Calculated properties

compound & case & method & remark & ¹⁷O quadrupole coupling C_Q (eQV_zz/h) [MHz] \\
\hline
amorphous InGaZnO4 generated with a cooling rate of 270 K/ps & O atom (bonded to 2 In and 1 Ga; 3.93 Å from the defect) at an O vacancy holding one H (charge +1; as H on metal; the missing O was bonded to 1 In and 3 Zn; nearest metals Zn at 1.9 Å, Zn at 1.9 Å, Zn at 2.3 Å, In at 2.4 Å and Ga at 3.6 Å) & HSE06 on r2SCAN geometries & such values missed their lab check; a learned potential made the glass & 5.24 \\